## (2×2) phase of fcc-site O on Ir(111) at 1/4 ML coverage, Ru atom (in C7H9Ru; bonded to 5 C, and to O and 3 Ir of the surface) of the adsorbed product of the step Ru(EtCp)2 → Ru(EtCp)* + EtCp*, coverage 0.98 per nm²
r²SCAN ΔSCF on r²SCAN+rVV10 geometries results
remark: not checked against measurements; the product may have lower forms; less sure for a transition metal in a compound
core-level Ru 3d5/2 binding-energy shift (relative to Ru bonded to 10 C in gaseous Ru(EtCp)2, after adding the adsorbate-free surface's work function): 0.20 eV
initial-state part of the Ru 3d5/2 shift (relative to Ru bonded to 10 C in gaseous Ru(EtCp)2, after adding the adsorbate-free surface's work function): 3.04 eV
final-state (screening) part of the Ru 3d5/2 shift (relative to Ru bonded to 10 C in gaseous Ru(EtCp)2, after adding the adsorbate-free surface's work function): -2.84 eV

## clean RuAl(110) slab, surface Ru atom (bonded to 6 Al and 4 Ru, and to N of the adsorbate; 0.1 Å above the adsorbate-free surface's top heavy atom) beside intact adsorbed EtNH2, coverage 1.00 per nm²
PBEsol ΔSCF on r²SCAN+rVV10 geometries results
remark: its lab check passed, but had no case like this
ruthenium 3d5/2 core-electron binding energy shift (ΔCEBE) from the same level in the substrate: 0.20 eV